Simulation summary

Within r2SCAN meta-GGA, HgS3TeZn3 (space group Cm, no. 8) is found to have a conduction-band effective mass of 0.13 m_0.